Simulation summary

Crystal  Symmetry  Case  Theory  Result
orthorhombic Nb2CaBaO6  Amm2  -  PBE  cell length a 8.144 Å; lattice constant b 5.736 Å; lattice parameter c 5.795 Å
rhombohedral Ir3CaSrO8  R3m  -  PBEsol  cell length a 6.300 Å; lattice parameter c 15.15 Å
monoclinic SnSi4  C2/m  magnesium dopant on a silicon site (site 4 of 4), 1 out of 24  PBE  cell length a 7.021 Å; lattice constant b 4.058 Å; lattice parameter c 16.72 Å; average nearest-neighbor distance at the 4-coordinate dopant site 2.632 Å; volume change per atom 1.475 %
hexagonal SnGe  P63mc  -  PBEsol  cell length a 4.309 Å; lattice parameter c 7.089 Å; density 5.574 g/cm^3; average nearest-neighbour interatomic distance 2.642 Å; shortest distance between non-H atoms 2.642 Å